Computed values

[LAK on r2SCAN geometries] glassy InGaZnO4, Zn atom (neighbours O at 1.94, 1.96, 1.97 and 2.13 Å; nearest metal Zn at 2.87 Å; 2.11 Å from the defect) at an O vacancy (charge +2; the missing O was bonded to 1 In and 3 Zn; nearest metals Zn at 2.0 Å, Zn at 2.1 Å, In at 2.3 Å, Zn at 2.6 Å and In at 3.2 Å) (remark: such values missed their lab check; a learned potential made the glass): zinc-67 quadrupolar coupling C_Q = 23.4 MHz, quadrupolar asymmetry parameter η_Q = 0.82